DFT results

## monoclinic Sn3Pb3Te5Se in C2/m, monoclinic
MACE-MPA-0 (machine-learned potential) results
Voigt–Reuss–Hill shear modulus: 20.13 GPa
Young's modulus (Voigt–Reuss–Hill average): 51.37 GPa
maximum zone-centre vibrational frequency of the computational cell: 140.8 cm-1
ΔE_mix vs. P-3m1 PbSnTe2 and P-3m1 PbSnSe2: 6.105 meV per atom
ν_H: 0.276
polycrystalline P-wave velocity: 3.036 km/s

## MnPt6Ni5 in P2/m
MACE-MPA-0 (machine-learned potential) results
Voigt–Reuss–Hill shear modulus: 81.88 GPa
Young's modulus (Voigt–Reuss–Hill average): 217.5 GPa
ν_H: 0.328
polycrystalline P-wave velocity: 4.554 km/s
isotropic aggregate V_S: 2.303 km/s
elastic-constant Debye temperature T_D: 321.9 K